Calculated properties

## BaTiV2O8(110) in C2/m, 14.1 Å thick
HSE06 hybrid DFT results
E_vac − E_CBM: 3.55 eV